Calculated properties

## tetragonal BaFe₂P₂ (I4/mmm, No. 139), spin-unpolarized
r²SCAN results
modulus of rigidity: 61.1 GPa
E: 152 GPa

## PuRhB4 (Pbam)
r²SCAN results
modulus of rigidity: 163 GPa
E: 392 GPa

## monoclinic Ca₃Si₈P₁₄ (P2₁/c, No. 14)
r²SCAN results
modulus of rigidity: 38 GPa
E: 93 GPa

## triclinic KNa₇Al₈Si₈O₃₂ (P1, No. 1)
r²SCAN results
modulus of rigidity: 41 GPa
E: 95 GPa

## orthorhombic GeO (P2₁2₁2₁, No. 19)
r²SCAN results
modulus of rigidity: 19 GPa
E: 47 GPa

## Cu2FeI4 (I-42m)
r2SCAN+U results
modulus of rigidity: 11 GPa
E: 28 GPa

## LiSrAsO4 (P61)
r²SCAN results
modulus of rigidity: 38 GPa
E: 96 GPa

## tetragonal YNiC (P4₂/mmc, No. 131)
r²SCAN results
modulus of rigidity: 64 GPa
E: 167 GPa

## orthorhombic V₂Al (Fmmm, No. 69)
r²SCAN results
modulus of rigidity: 74 GPa
E: 183 GPa

## orthorhombic V₃CSb (Cmcm, No. 63)
r²SCAN results
modulus of rigidity: 78 GPa
E: 194 GPa

## hexagonal Y₂OsGa₃ (P6₃/mmc, No. 194)
r²SCAN results
modulus of rigidity: 67 GPa
E: 168 GPa

## LuPdGe (P-62m)
r²SCAN results
modulus of rigidity: 58 GPa
E: 151 GPa

## Sb3AsS6 (Pmc21)
r2SCAN+rVV10 results
modulus of rigidity: 17 GPa
E: 41 GPa

## Sc5Al (Cmmm)
r²SCAN results
modulus of rigidity: 41 GPa
E: 101 GPa

## CdP2 (I4122)
r2SCAN+rVV10 results
modulus of rigidity: 28.9 GPa
E: 74 GPa

## orthorhombic InSbSe (Pnma, No. 62)
r2SCAN+rVV10 results
modulus of rigidity: 10 GPa
E: 26 GPa

## tetragonal SrBe₂N₂ (I4/mcm, No. 140)
r2SCAN+rVV10 results
modulus of rigidity: 77 GPa
E: 189 GPa

## rock salt LiCl
r²SCAN results
modulus of rigidity: 24 GPa
E: 58 GPa
experiment: shear modulus 19.26 GPa (rock salt, 295 K, Hill average of measured single-crystal constants, ultrasonic pulse), Young's modulus 47.97 GPa (NaCl structure, polycrystal, 298 K, Voigt-Reuss-Hill average of single-crystal constants, from single-crystal elastic constants)

## AgGa2Te3I (Cm)
r²SCAN results
modulus of rigidity: 13 GPa
E: 33 GPa

## tetragonal Cu₃SiTe₄ (I-42m, No. 121)
r2SCAN+rVV10 results
modulus of rigidity: 22 GPa
E: 59 GPa

## cubic CaCu₃Sn₄O₁₂ (Im-3, No. 204)
r2SCAN+U results
modulus of rigidity: 97 GPa
E: 250 GPa

## hexagonal SrCaP₂ (P-62m, No. 189)
r²SCAN results
modulus of rigidity: 33 GPa
E: 82 GPa

## orthorhombic LiOsIr₂ (Imm2, No. 44)
r²SCAN results
modulus of rigidity: 97.2 GPa
E: 260 GPa

## Ti₃SiC₂ MAX phase
r²SCAN results
modulus of rigidity: 149 GPa
E: 356 GPa
experiment: shear modulus 139 GPa, Young's modulus 320 GPa (312 MAX phase, ceramic, approximate)

## rock salt TiC
r²SCAN results
modulus of rigidity: 193 GPa
E: 466 GPa
experiment: shear modulus 186 GPa (single crystal, 298 K), Young's modulus 430 GPa (298 K)

## orthorhombic Mn₂CoIn (Imm2, No. 44)
r²SCAN results
modulus of rigidity: 60 GPa
E: 150 GPa

## cubic CePtSb (F-43m, No. 216)
r²SCAN results
modulus of rigidity: 35 GPa
E: 95 GPa

## spinel Y₂MgSe₄
r²SCAN results
modulus of rigidity: 21 GPa
E: 57 GPa

## trigonal CuScSeS (P3m1, No. 156)
r²SCAN results
modulus of rigidity: 33 GPa
E: 88 GPa

## tetragonal DyCr₂Si₂C (P4/mmm, No. 123)
GGA-PBEsol results
modulus of rigidity: 120 GPa
E: 293 GPa

## hexagonal Pt₂Bi₃ (P6₃/mmc, No. 194)
r²SCAN results
modulus of rigidity: 22 GPa
E: 63 GPa

## triclinic CuC₆N₂H₁₆Br₄ (P-1, No. 2)
r2SCAN+rVV10 results
modulus of rigidity: 5 GPa
E: 12 GPa